According to PET-OMAD-S (machine-learned potential), a (010)-oriented Ag2ZnIn2S5 surface [#8] (4.0 Å film) has a specific surface energy of 0.35 J m⁻².